Simulation summary

gaseous MnOCl2, name: dichlorooxomanganese by ωB97X-D3(BJ) → Mn–O interatomic distance 1.551 Å, center-to-ligand Mn-Cl separation 2.116 Å, angle subtended at Mn by two Cl atoms 125 °, angle between the Mn–Cl and Mn–O bonds 117 °
aluminium (Al) in #225, pair of substitutional manganese (replacing aluminum) and interstitial oxygen atoms, periodic simulation cell of 108 sites by r²SCAN → pair separation r(Mn–O) for the most stable structure identified 4.35 Å
gaseous Mn(acac)2, acac: acetylacetonato by PBE0-D3(BJ) → Mn-O bond length (central atom to ligand) 2.023 Å, IAO charge on the central Mn 1.41 e, Bader partial charge on the Mn centre 1.54 e
gaseous MnOBr2, name: dibromooxomanganese by ωB97X-D3(BJ) → Mn–O interatomic distance 1.553 Å, center-to-ligand Mn-Br separation 2.260 Å, angle subtended at Mn by two Br atoms 126 °, angle between the Mn–Br and Mn–O bonds 117 °
gaseous Mn(hfac)2, hfac: hexafluoroacetylacetonato by PBE0-D3(BJ) → Mn-O bond length (central atom to ligand) 2.030 Å, IAO charge on the central Mn 1.44 e, Bader partial charge on the Mn centre 1.56 e